r2SCAN+rVV10 run on ordered AuBr1.5Cl0.5 (space group P-1) finished: calculated electronic band gap = 0.11 eV
hybrid DFT (HSE06) run on IrBr3Cl (space group Cc) finished: calculated electronic band gap = 0.70 eV
hybrid DFT (HSE06) run on ErCrTeO6 (space group P-31c) (remark: 4f levels left out) finished: calculated electronic band gap = 4.47 eV
hybrid DFT (HSE06) run on CsV2MoO8 (space group P-1) finished: calculated electronic band gap = 1.31 eV
r2SCAN+rVV10 run on Sr2InSbTe5 (space group Cmc21) finished: calculated electronic band gap = 0.92 eV
r2SCAN+rVV10 run on YbMg2Sb2 (space group P-3m1) finished: calculated electronic band gap = 0.00 eV
hybrid DFT (HSE06) run on Lu2TiO5 (space group Pnma) finished: calculated electronic band gap = 5.10 eV
hybrid DFT (HSE06) run on CaCrPa2O8 (space group Cmmm) finished: calculated electronic band gap = 2.24 eV
hybrid DFT (HSE06) run on BaYF5 (space group C2/c) finished: calculated electronic band gap = 8.48 eV
hybrid DFT (HSE06) run on ordered WSe0.5S1.5 (space group P-6m2) finished: calculated electronic band gap = 1.43 eV
GW (G0W0@r2SCAN) run on AgBi4F13 (space group I-4) finished: calculated electronic band gap = 6.97 eV
hybrid DFT (HSE06) run on KAg2AsBr6 (space group R3) finished: calculated electronic band gap = 3.01 eV
hybrid DFT (HSE06) run on Rb5ScO4 (space group Pmmn) finished: calculated electronic band gap = 3.12 eV
hybrid DFT (HSE06) run on LaMnRuGe2 (space group I-4m2) finished: calculated electronic band gap = 0.00 eV
r2SCAN+rVV10 run on C13H18O2 (space group P-1) finished: calculated electronic band gap = 4.78 eV
DFT (r2SCAN) run on Co2NiPd6 (space group C2/m) finished: calculated electronic band gap = 0.00 eV
r2SCAN+U run on Na2NiPdF8 (space group Cmmm) finished: calculated electronic band gap = 1.35 eV
hybrid DFT (HSE06) run on Ca3Y4Te8 (space group C2/m) finished: calculated electronic band gap = 0.00 eV
hybrid DFT (HSE06) run on K2YbBe2F8 (space group R-3m) finished: calculated electronic band gap = 3.32 eV
hybrid DFT (HSE06) run on FrCrBr3 (space group C2/m) finished: calculated electronic band gap = 2.56 eV
hybrid DFT (HSE06) run on Cs2PIBr6 (space group Fm-3m) finished: calculated electronic band gap = 0.08 eV
r2SCAN+rVV10 run on Rb2PoCl4 (space group I4/mmm) finished: calculated electronic band gap = 2.23 eV
hybrid DFT (HSE06) run on Na5TcO6 (space group C2/m) finished: calculated electronic band gap = 2.75 eV
hybrid DFT (HSE06) run on LiMnP3O9 (space group P212121) finished: calculated electronic band gap = 5.84 eV
DFT (r2SCAN) run on Hf2CoCuGe2 (space group P3m1) finished: calculated electronic band gap = 0.00 eV
hybrid DFT (HSE06) run on TlC3H2Se (space group P-1) finished: calculated electronic band gap = 2.14 eV
hybrid DFT (HSE06) run on Tl2BaTa2O7 (space group I4/mmm) finished: calculated electronic band gap = 3.00 eV
hybrid DFT (HSE06) run on Rb3Mg2Cl7 (space group I4/mmm) finished: calculated electronic band gap = 6.16 eV
DFT (r2SCAN) run on Ba2Ru3O8 (space group C2/m) finished: calculated electronic band gap = 0.53 eV
DFT (r2SCAN) run on Sc4PtSnO (space group Cmcm) finished: calculated electronic band gap = 0.00 eV
hybrid DFT (HSE06) run on TlPuVO6 (space group C2) finished: calculated electronic band gap = 2.69 eV
hybrid DFT (HSE06) run on BaBi2F11 (space group Ibam) finished: calculated electronic band gap = 0.00 eV